First-principles data

Q: What does DFT (r2SCAN) give for the 189Os Mössbauer spectrum of K<sub>5</sub>O<sub>6</sub>Os (C2/m, No. 12)?
A: The nuclear quadrupole coupling constant of osmium is 13.11 mm/s, the electric field gradient V<sub>zz</sub> at Os is 18.4 ×10²¹ V/m² and the electric field gradient asymmetry η at the osmium nucleus is 0.03.

Q: What does DFT (r2SCAN) give for Hf6IrIn2 (P-62m)?
A: The electric field gradient V<sub>zz</sub> at Ir is 51.7 ×10²¹ V/m², the electric field gradient asymmetry η at the iridium nucleus is 0.00, the Ir quadrupolar coupling magnitude is 1021 MHz and the highest ν<sub>NQR</sub>(Ir) is 511 MHz.

Q: What does DFT (r2SCAN) give for CaIrZnGa (Cmc21)?
A: The Ir quadrupolar coupling magnitude is 97.4 MHz and the highest ν<sub>NQR</sub>(Ir) is 48.7 MHz.

Task: estimate the r2SCAN+rVV10 with HSE06 band edges result for a tetragonal bismuth oxytelluride (112)/orthorhombic disilicon dinitride oxide (100) heterostructure.
Answer: conduction band offset ΔE<sub>c</sub> (positive if lower in Si<sub>2</sub>N<sub>2</sub>O) -3.61 eV

Task: estimate the r2SCAN with HSE06 band edges result for Ni substituting for Ca in CaN<sub>2</sub>Si (Pbca, No. 61) (8c position, (x, y, z) = (0.24, 0.51, 0.57)) (remark: further charges may be stable).
Answer: E<sub>c</sub> − ε(2-/4-) 0.09 eV

Task: estimate the r2SCAN with HSE06 band edges result for the platinum–InGaAs<sub>2</sub>(001) interface (remark: this method failed a lab check: a barrier's change between two contacts on one III–V crystal; this method failed a lab check: a barrier's change between two nitrides or other such compounds on Si or Ge).
Answer: Φ<sub>Bn</sub> -0.04 eV and Φ<sub>Bp</sub> 0.56 eV

Q: What does DFT (r2SCAN) give for the 197Au Mössbauer spectrum of Al<sub>3</sub>AuLa<sub>3</sub>Sn<sub>2</sub> (P-62m, No. 189)?
A: The quadrupole splitting (QS) at the Au site is -0.59 mm/s, the electric field gradient V<sub>zz</sub> at Au is -5.60 ×10²¹ V/m² and the electric field gradient asymmetry η at the gold nucleus is 0.00.

Q: What does DFT (r2SCAN) give for ErBi on ZnO(000-1)?
A: The interfacial energy per unit area (γ<sub>int</sub>) is -2.70 J m⁻².

Q: What does r2SCAN+rVV10 give for La3GaN (Cmcm)?
A: The shortest La–N bond length is 2.56 Å and the shortest La–Ga bond length is 3.19 Å.

Q: What does r2SCAN + spin-orbit coupling give for Bi<sub>2</sub>MnO<sub>6</sub>Pd (R3, No. 146)?
A: The Mn orbital moment for magnetization along [0.25 0.39 1] is -0.009 μ_B, the Pd orbital moment for magnetization along [0.25 0.39 1] is 0.004 μ_B, the Mn orbital moment for magnetization along [0 1 −0.04] is -0.007 μ_B and the Pd orbital moment for magnetization along [0 1 −0.04] is 0.000 μ_B.

Q: What does GW (G0W0 from r2SCAN) give for wurtzite-stannite Cu<sub>2</sub>HgS<sub>4</sub>Si?
A: The calculated min. direct gap is 1.57 eV, the calculated band gap in the presence of spin-orbit coupling is 1.57 eV and the calculated E<sub>g</sub>^dir (with SOC) is 1.57 eV.

Q: What does r2SCAN with HSE06 band edges give for Mn on Ca's site in SrCa4O5 (C2/m) (site 4i at 0.4 0 0.6, in the growth that favours it most)?
A: The midgap formation energy is 0.66 eV.

Task: estimate the r2SCAN+U result for In<sub>2</sub>Mn<sub>3</sub>O<sub>8</sub> (P-1, No. 2).
Answer: net magnetization 0.23 μB per atom

Task: estimate the DFT (r2SCAN) result for LuNbO<sub>4</sub> (C2/m, No. 12) (absolute temperature 300 K).
Answer: Λ<sub>median</sub> of heat-carrying phonons 11 nm, median velocity of the phonons responsible for heat conduction 2.8 km s⁻¹ and median phonon scattering time for heat-carrying modes 3.4 ps

Task: estimate the r2SCAN with HSE06 band edges result for S on Cl's site in KZn2(BO3)Cl2 (R32).
Answer: unpaired electron number in the q = +2 state 1 and unpaired electron number in the q = +1 state 0.00

Task: estimate the DFT (r2SCAN) result for tetragonal Cu<sub>2</sub>S.
Answer: hole-polaron mass m<sub>pol</sub> 1.3 m_e